Computed values

With DFT (r2SCAN), we obtain for KLaTi2O6 (#123) a D_calc of 5.149 g/cm3, an avg. NN distance rNN of 2.098 angstrom, an a of 3.901 angstrom, a c of 7.834 angstrom and a ⟨dNN⟩ (Ti site, 6-fold coordination) of 1.961 angstrom.

Calculations on a sheet of indium(III) iodide with DFT-PBEsol yield a formation energy per atom of -0.7 eV per atom.

With DFT (LDA), we obtain for Al5PAs2Sb2 (#160) a directional harmonic mean hole mass ⟨1/mh*⟩⁻¹ of 0.262 mₑ.

Calculations on VW3MoC4N (Cm) (+0.75% uniaxial strain along [100]) with DFT (r2SCAN) yield an average DOS within approximately ±0.2 eV of the Fermi level of 0.147 states/eV per atom, an E_strain of 1.346 meV atom⁻¹ and an axial stress under uniaxial loading (tensile positive) of 5.881 GPa.